LiGeBiSe3 in Cm, monoclinic
functional: MS1
remark: doubtful: it includes the strain energy of another functional's geometry
ΔE relative to the P3m1 ordered structure (33% unlike pairs): 5.603 meV atom⁻¹

Ga3PAsSb in P3m1, P3m1 order with 25% unlike pairs
functional: DFT (PBEsol)
ΔE relative to the P3m1 ordered structure (33% unlike pairs): -0.349 meV atom⁻¹